Simulation summary

| Crystal | Space group | Method | Electron effective mass [m_0] |
|---|---|---|---|
| BP3N6 | P21/c | r2SCAN meta-GGA | 2.90 |
| AcNb6Cl18 | R-3 | r2SCAN+rVV10 | 39.00 |